Si(110), with one H on each top Si atom versus amorphous SiO2 with 4.1 OH per nm², initial uptake of B2H6 with no inhibitor, precursor supplied at 10 Pa by transition-state theory on HSE06-D3(BJ)//r2SCAN+rVV10 (no better than guessing on published processes) (remark: r2SCAN+rVV10 missed its lab check on sticking probabilities; first steps on ideal surfaces, not a film's selectivity; one patch of a glass that a learned potential made; the slab has a lower form; this approach missed its lab check on selectivity; uptake on H-terminated Si(110) may be too low) => log10 of the uptake rate on H-terminated Si(110) over that on SiO2 (400 °C) -5.8, log10 of the uptake rate on H-terminated Si(110) over that on SiO2 (500 °C) -5.0, log10 of the uptake rate on H-terminated Si(110) over that on SiO2 (600 °C) -4.3